First-principles data

[r²SCAN] amorphous In-Ga-Zn oxide (In:Ga:Zn = 1:3:6), Zn atom (bonded to 4 O; 3.90 Å from the defect) at an O vacancy holding one H (charge +1; as H on metal; the missing O was bonded to 2 Ga and 2 Zn; nearest metals Ga at 1.8 Å, Ga at 2.3 Å, Zn at 2.3 Å, Zn at 2.5 Å and Zn at 3.2 Å) (remark: such values missed their lab check; a learned potential made the glass): ⁶⁷Zn NQCC (C_Q) = -33.5 MHz, quadrupolar asymmetry parameter ηQ = 0.84
[r²SCAN] N2 O1 Si2 (Cmc2₁), vacancy on the silicon sublattice neighboring antisite oxygen on the nitrogen sublattice (V_Si–O_N), charge -3, C1 symmetry, atom: the defect's O, with 2 Si as neighbours: Einstein frequency along the stiffest axis (all other atoms fixed) = 1052 cm⁻¹, Einstein-oscillator wavenumber ν̃_E for one atom vibrating along its second-stiffest axis in an otherwise rigid lattice = 369 cm⁻¹, single-atom vibrational frequency in the softest direction with all other atoms frozen = 291 cm⁻¹